Calculations on an O atom (bonded to 1 In, 1 Ga and 1 Zn; 3.79 Å from the defect) at interstitial H (charge +1; as a hydroxyl; nearest metals Ga at 2.4 Å, Zn at 2.5 Å, Ga at 2.7 Å, Ga at 3.4 Å and Zn at 3.5 Å) in reduced-density amorphous InGaZnO4 (ρ = 5.24 g cm⁻³) with DFT-r2SCAN (remark: not checked against measurements; a learned potential made the glass; without the cell's charged background, about 0.2 eV higher per unit of positive charge; with the core hole its sign may differ) yield an initial-state O 1s binding-energy shift (relative to its element's mean in the defect-free film) of 0.35 eV and an initial-state O 1s binding-energy shift (relative to the same atom without the defect) of -0.12 eV.

With DFT-r2SCAN, we obtain for an O atom (bonded to 2 Ga and 2 Zn; to 1 Ga and 2 Zn without the defect; 2.84 Å from the defect) at interstitial H (charge -1; as H on metal; nearest metals Ga at 1.5 Å, Zn at 2.2 Å, Zn at 2.3 Å, Zn at 2.9 Å and Zn at 3.4 Å) in amorphous ternary oxide containing gallium and zinc in a mole ratio of 1 to 2 (remark: not checked against measurements; a learned potential made the glass; usually not the lowest form at this charge; without the cell's charged background, about 0.2 eV higher per unit of positive charge; with the core hole its sign may differ) an initial-state O 1s binding-energy shift (relative to its element's mean in the defect-free film) of 0.48 eV and an initial-state O 1s binding-energy shift (relative to the same atom without the defect) of 0.53 eV.